Within scalar-relativistic r2SCAN, a pair of neutral S and In atoms in vacuum (lowest state found, φ defined by V(r) = (Z_1Z_2e²/4πε_0r)φ(r)) (remark: not checked against measurements) is found to have an interatomic screening function at 1.3 Å separation of 0.00373, an interatomic screening function at 1.4 Å separation of 0.00253, an interatomic screening function at 1.5 Å separation of 0.00161, an interatomic screening function at 1.6 Å separation of 0.000901, an interatomic screening function at 1.8 Å separation of -1.22e-05 and an interatomic screening function at 2 Å separation of -0.000470.
Within scalar-relativistic r2SCAN, a pair of neutral Zn and Kr atoms in vacuum (lowest state found, φ defined by V(r) = (Z_1Z_2e²/4πε_0r)φ(r)) (remark: not checked against measurements) is found to have an interatomic screening function at 3.25 Å separation of 1.66e-05 and an interatomic screening function at 3.5 Å separation of 7.1e-06.
Within scalar-relativistic r2SCAN, a pair of neutral Si and Tc atoms in vacuum (lowest state found, φ defined by V(r) = (Z_1Z_2e²/4πε_0r)φ(r)) (remark: not checked against measurements; r2SCAN's free Tc atom has a configuration that isn't the lowest in CCSD(T)) is found to have an interatomic screening function at 0.9 Å separation of 0.0166, an interatomic screening function at 1 Å separation of 0.0116, an interatomic screening function at 1.1 Å separation of 0.00794, an interatomic screening function at 1.2 Å separation of 0.00538, an interatomic screening function at 1.3 Å separation of 0.00353 and an interatomic screening function at 1.4 Å separation of 0.00223.
a pair of neutral C and Os atoms in vacuum (lowest state found, φ defined by V(r) = (Z_1Z_2e²/4πε_0r)φ(r)) was studied in scalar-relativistic r2SCAN (remark: not checked against measurements; lacks spin-orbit coupling, which matters here), where its interatomic screening function at 0.8 Å separation equals 0.0150, its interatomic screening function at 0.9 Å separation equals 0.00933, its interatomic screening function at 1 Å separation equals 0.00555, its interatomic screening function at 1.1 Å separation equals 0.00295, its interatomic screening function at 1.2 Å separation equals 0.00116 and its interatomic screening function at 1.3 Å separation equals -5.58e-05.
Within scalar-relativistic r2SCAN, a pair of neutral Kr and Xe atoms in vacuum (lowest state found, φ defined by V(r) = (Z_1Z_2e²/4πε_0r)φ(r)) (remark: this method missed its lab check on noble gases' repulsion below 80 eV) is found to have an interatomic screening function at 0.7 Å separation of 0.0246, an interatomic screening function at 0.8 Å separation of 0.0172, an interatomic screening function at 0.9 Å separation of 0.0124, an interatomic screening function at 1 Å separation of 0.00924, an interatomic screening function at 1.1 Å separation of 0.00707 and an interatomic screening function at 1.2 Å separation of 0.00548.
a pair of neutral Li and Lu atoms in vacuum (lowest state found, φ defined by V(r) = (Z_1Z_2e²/4πε_0r)φ(r)) was studied in scalar-relativistic r2SCAN (remark: not checked against measurements), where its interatomic screening function at 0.4 Å separation equals 0.0875, its interatomic screening function at 0.45 Å separation equals 0.0706, its interatomic screening function at 0.5 Å separation equals 0.0572, its interatomic screening function at 0.6 Å separation equals 0.0387, its interatomic screening function at 0.7 Å separation equals 0.0273 and its interatomic screening function at 0.8 Å separation equals 0.0198.
a pair of neutral Au and Tl atoms in vacuum (lowest state found, φ defined by V(r) = (Z_1Z_2e²/4πε_0r)φ(r)) was studied in scalar-relativistic r2SCAN (remark: not checked against measurements; lacks spin-orbit coupling, which matters here), where its interatomic screening function at 2 Å separation equals 3.85e-05, its interatomic screening function at 2.2 Å separation equals -3.71e-05 and its interatomic screening function at 2.4 Å separation equals -7.29e-05.
an isolated pair of neutral Al and Pd atoms (lowest electronic state found, the interaction energy over the bare nuclei's repulsion) was studied in scalar-relativistic r2SCAN (remark: not checked against measurements), where its interatomic screening function at 0.2 Å separation equals 0.250, its interatomic screening function at 0.25 Å separation equals 0.192, its interatomic screening function at 0.3 Å separation equals 0.151, its interatomic screening function at 0.35 Å separation equals 0.123, its interatomic screening function at 0.4 Å separation equals 0.100 and its interatomic screening function at 0.45 Å separation equals 0.0810.
an isolated pair of neutral P and Br atoms (lowest electronic state found, the interaction energy over the bare nuclei's repulsion) was studied in scalar-relativistic r2SCAN (remark: not checked against measurements), where its interatomic screening function at 0.5 Å separation equals 0.0707, its interatomic screening function at 0.6 Å separation equals 0.0475, its interatomic screening function at 0.7 Å separation equals 0.0328, its interatomic screening function at 0.8 Å separation equals 0.0237, its interatomic screening function at 0.9 Å separation equals 0.0176 and its interatomic screening function at 1 Å separation equals 0.0132.
Within scalar-relativistic r2SCAN, a pair of neutral Ru and Sn atoms in vacuum (lowest state found, φ defined by V(r) = (Z_1Z_2e²/4πε_0r)φ(r)) (remark: not checked against measurements) is found to have an interatomic screening function at 0.8 Å separation of 0.0153, an interatomic screening function at 0.9 Å separation of 0.0107, an interatomic screening function at 1 Å separation of 0.00769, an interatomic screening function at 1.1 Å separation of 0.00553, an interatomic screening function at 1.2 Å separation of 0.00395 and an interatomic screening function at 1.3 Å separation of 0.00277.
Within scalar-relativistic r2SCAN, a pair of neutral C and Sb atoms in vacuum (lowest state found, φ defined by V(r) = (Z_1Z_2e²/4πε_0r)φ(r)) (remark: not checked against measurements) is found to have an interatomic screening function at 1.1 Å separation of 0.00859, an interatomic screening function at 1.2 Å separation of 0.00553, an interatomic screening function at 1.3 Å separation of 0.00319, an interatomic screening function at 1.4 Å separation of 0.00146, an interatomic screening function at 1.5 Å separation of 0.000239 and an interatomic screening function at 1.6 Å separation of -0.000584.
a pair of neutral Fe and Tc atoms in vacuum (lowest state found, φ defined by V(r) = (Z_1Z_2e²/4πε_0r)φ(r)) was studied in scalar-relativistic r2SCAN (remark: not checked against measurements), where its interatomic screening function at 0.25 Å separation equals 0.176, its interatomic screening function at 0.3 Å separation equals 0.136, its interatomic screening function at 0.35 Å separation equals 0.106, its interatomic screening function at 0.4 Å separation equals 0.0847, its interatomic screening function at 0.45 Å separation equals 0.0680 and its interatomic screening function at 0.5 Å separation equals 0.0553.
a pair of neutral Y and Hf atoms in vacuum (lowest state found, φ defined by V(r) = (Z_1Z_2e²/4πε_0r)φ(r)) was studied in scalar-relativistic r2SCAN (remark: not checked against measurements; lacks spin-orbit coupling, which matters here), where its interatomic screening function at 1.8 Å separation equals 0.000221, its interatomic screening function at 2 Å separation equals 3.83e-05, its interatomic screening function at 2.2 Å separation equals -4.88e-05 and its interatomic screening function at 2.4 Å separation equals -8.43e-05.
a pair of neutral Li and Zr atoms in vacuum (lowest state found, φ defined by V(r) = (Z_1Z_2e²/4πε_0r)φ(r)) was studied in scalar-relativistic r2SCAN (remark: not checked against measurements), where its interatomic screening function at 0.35 Å separation equals 0.156, its interatomic screening function at 0.4 Å separation equals 0.128, its interatomic screening function at 0.45 Å separation equals 0.106 and its interatomic screening function at 0.5 Å separation equals 0.0871.
Within scalar-relativistic r2SCAN, a pair of neutral Ru and Rh atoms in vacuum (lowest state found, φ defined by V(r) = (Z_1Z_2e²/4πε_0r)φ(r)) (remark: not checked against measurements) is found to have an interatomic screening function at 1.3 Å separation of 0.00177, an interatomic screening function at 1.4 Å separation of 0.00108, an interatomic screening function at 1.5 Å separation of 0.000627, an interatomic screening function at 1.6 Å separation of 0.000325, an interatomic screening function at 1.8 Å separation of -1.79e-05 and an interatomic screening function at 2 Å separation of -0.000169.
an isolated pair of neutral Rh and W atoms (lowest electronic state found, the interaction energy over the bare nuclei's repulsion) was studied in scalar-relativistic r2SCAN (remark: not checked against measurements; lacks spin-orbit coupling, which matters here), where its interatomic screening function at 1.1 Å separation equals 0.00312, its interatomic screening function at 1.2 Å separation equals 0.00202, its interatomic screening function at 1.3 Å separation equals 0.00128, its interatomic screening function at 1.4 Å separation equals 0.000765, its interatomic screening function at 1.5 Å separation equals 0.000420 and its interatomic screening function at 1.6 Å separation equals 0.000192.
an isolated pair of neutral Ti and Os atoms (lowest electronic state found, the interaction energy over the bare nuclei's repulsion) was studied in scalar-relativistic r2SCAN (remark: not checked against measurements; r2SCAN's free Ti atom has a configuration that isn't the lowest in CCSD(T); lacks spin-orbit coupling, which matters here), where its interatomic screening function at 1.6 Å separation equals -0.000142 and its interatomic screening function at 1.8 Å separation equals -0.000369.
Within scalar-relativistic r2SCAN, a pair of neutral Cs and Ta atoms in vacuum (lowest state found, φ defined by V(r) = (Z_1Z_2e²/4πε_0r)φ(r)) (remark: not checked against measurements) is found to have an interatomic screening function at 0.4 Å separation of 0.0590, an interatomic screening function at 0.45 Å separation of 0.0459, an interatomic screening function at 0.5 Å separation of 0.0364, an interatomic screening function at 0.6 Å separation of 0.0240, an interatomic screening function at 0.7 Å separation of 0.0160 and an interatomic screening function at 0.8 Å separation of 0.0109.
an isolated pair of neutral Be and Se atoms (lowest electronic state found, the interaction energy over the bare nuclei's repulsion) was studied in scalar-relativistic r2SCAN (remark: not checked against measurements), where its interatomic screening function at 0.8 Å separation equals 0.0277, its interatomic screening function at 0.9 Å separation equals 0.0204, its interatomic screening function at 1 Å separation equals 0.0148, its interatomic screening function at 1.1 Å separation equals 0.0102, its interatomic screening function at 1.2 Å separation equals 0.00647 and its interatomic screening function at 1.3 Å separation equals 0.00346.
a pair of neutral Sc and Co atoms in vacuum (lowest state found, φ defined by V(r) = (Z_1Z_2e²/4πε_0r)φ(r)) was studied in scalar-relativistic r2SCAN (remark: not checked against measurements; r2SCAN's free Co atom has a configuration that isn't the lowest in CCSD(T)), where its interatomic screening function at 1.4 Å separation equals 0.000223, its interatomic screening function at 1.5 Å separation equals -0.000224 and its interatomic screening function at 1.6 Å separation equals -0.000474.
a pair of neutral He and Xe atoms in vacuum (lowest state found, φ defined by V(r) = (Z_1Z_2e²/4πε_0r)φ(r)) was studied in scalar-relativistic r2SCAN (remark: this method missed its lab check on noble gases' repulsion below 80 eV), where its interatomic screening function at 1.4 Å separation equals 0.00913, its interatomic screening function at 1.5 Å separation equals 0.00735, its interatomic screening function at 1.6 Å separation equals 0.00586, its interatomic screening function at 1.8 Å separation equals 0.00363, its interatomic screening function at 2 Å separation equals 0.00216 and its interatomic screening function at 2.2 Å separation equals 0.00125.
Within scalar-relativistic r2SCAN, the Y–Y pair (neutral atoms, isolated) (lowest state found, φ defined by V(r) = (Z_1Z_2e²/4πε_0r)φ(r)) (remark: not checked against measurements) is found to have an interatomic screening function at 2.2 Å separation of 1.79e-05, an interatomic screening function at 2.4 Å separation of -7.18e-05 and an interatomic screening function at 2.6 Å separation of -0.000130.
a pair of neutral Tc and Ba atoms in vacuum (lowest state found, φ defined by V(r) = (Z_1Z_2e²/4πε_0r)φ(r)) was studied in scalar-relativistic r2SCAN (remark: not checked against measurements; r2SCAN's free Tc atom has a configuration that isn't the lowest in CCSD(T)), where its interatomic screening function at 1.1 Å separation equals 0.00537, its interatomic screening function at 1.2 Å separation equals 0.00375, its interatomic screening function at 1.3 Å separation equals 0.00259, its interatomic screening function at 1.4 Å separation equals 0.00174, its interatomic screening function at 1.5 Å separation equals 0.00113 and its interatomic screening function at 1.6 Å separation equals 0.000707.
an isolated pair of neutral Br and Tc atoms (lowest electronic state found, the interaction energy over the bare nuclei's repulsion) was studied in scalar-relativistic r2SCAN (remark: not checked against measurements), where its interatomic screening function at 0.7 Å separation equals 0.0231, its interatomic screening function at 0.8 Å separation equals 0.0164 and its interatomic screening function at 0.9 Å separation equals 0.0118.